Simulation summary

r²SCAN+rVV10 run on AsP3 in P21/m finished: density = 3.37 g/cm³, energy above competing phases = 30 meV/atom, cohesive energy = 3.40 eV/atom
DFT-HSE06 run on Sc2Sr3Si3O12 in No. 230 finished: theoretical least direct gap = 5.51 eV